{"compound": "(001) rocksalt PbPo surface", "system": "film thickness 9.9 Å", "method": "DFT (PBEsol)", "ionization energy [eV]": 4.46}